Simulation summary

ωB97M-V//r2SCAN+rVV10 predicts that the reaction O-H* + HfCp(NMe2)3 → O-Hf(C5H5)(NMe2)2* + HNMe2 (HfCp(NMe2)3 = (cyclopentadienyl)tris(dimethylamido)hafnium) at a full inhibitor layer of benzotriazole (bound by benzotriazole + OH* → C6H4N3* + H2O; 2.1 per nm²) on amorphous SiO2 with 4.1 OH per nm² (1.45 nm² cell) (remark: not checked against measurements; from a constrained structure, not a true saddle; one patch of a glass that a learned potential made; the slab has a lower form; the top may be a constrained point on the way into the layer) has a transition-state energy relative to the separated reactants of -0.82 eV and an ETS(inhibited) − ETS(uninhibited), each at its best site of 0.89 eV.
r2SCAN+rVV10 gives the reaction HfCp(NMe2)3 → C11H22HfN3* + H* (by C-H scission; HfCp(NMe2)3 = (cyclopentadienyl)tris(dimethylamido)hafnium) at a full inhibitor layer of isopropanol (bound by iPrOH → C3H7O* + ½ H2; 3.8 per nm²), less one molecule per cell, on clean Ru(0001) surface (1.57 nm² supercell) (remark: not checked against measurements; an unconfirmed saddle; the inhibitors move aside, over an unknown barrier) a transition-state energy relative to the separated reactants of -0.85 eV, a surface reaction barrier starting from the adsorbed state of 0.61 eV and an ETS(inhibited) − ETS(uninhibited), each at its best site of 2.20 eV.
optB88-vdW//r2SCAN+rVV10 gives the reaction [C2H3O2]* + MoO2Cl2 → Cl* + [C2H3O2]MoO2Cl at a full inhibitor layer of acetic acid (bound by AcOH + NH2* → C2H3O2* + NH3; 4.3 per nm²) on amorphous Si3N4 film surface with NH2 and NH site densities of 4.3 and 4.3 nm⁻², respectively (1.16 nm² supercell) (remark: not checked against measurements; from a constrained structure, not a true saddle; its edge-sharing tetrahedra may be unusually reactive; one patch of a glass that a learned potential made; the slab has a lower form) a transition-state energy relative to the separated reactants of 0.90 eV and a surface reaction barrier starting from the adsorbed state of 1.94 eV.
rev-vdW-DF2//r2SCAN+rVV10 predicts that the reaction [S]* + Hf(NEtMe)4 → NEtMe* + [S]Hf(NEtMe)3* (Hf(NEtMe)4 = tetrakis(ethylmethylamido)hafnium) at a full inhibitor layer of butanethiol (bound by BuSH → C4H9* + S* + ½ H2; 2.7 per nm²) on clean W(110) surface (1.48 nm² supercell) (remark: not checked against measurements; an unconfirmed saddle) has a transition-state energy relative to the separated reactants of 0.76 eV.
HSE06-D3(BJ)//r2SCAN+rVV10 gives the reaction MoF6 → MoF5* + F* at a full inhibitor layer of butylphosphonic acid (bound by BuPO3H2 + OH* → PC4H10O3* + H2O; 5.4 per nm²) on amorphous Al2O3 surface bearing 7.2 OH groups per nm² (1.11 nm² supercell) (remark: not checked against measurements; from a constrained structure, not a true saddle; one patch of a glass that a learned potential made; the reference layer relaxed to a lower form; the slab has a lower form) a transition-state energy relative to the separated reactants of 5.62 eV, a surface reaction barrier starting from the adsorbed state of 5.99 eV and an ETS(inhibited) − ETS(uninhibited), each at its best site of 7.49 eV.
rev-vdW-DF2//r2SCAN+rVV10 predicts that the ligand transfer F* + BCl3 → Cl* + BFCl2, which hands Cl to a top Hf atom (originally bonded to 5 F and 3 O; already with 2 Cl in place of as many F; already 2.8 Å from its original site) on F-covered monoclinic HfO2(-111), 18.3 F atoms/nm² (1.31 nm² surface cell) (remark: r2SCAN+rVV10 missed its lab check on barriers; a higher saddle may lie on the way; other bonds change too; the saddle covers only a later part of the step; the starting surface has a lower form; the surface is metastable, as it has a lower form) has a transition-state energy relative to the separated reactants of -0.32 eV.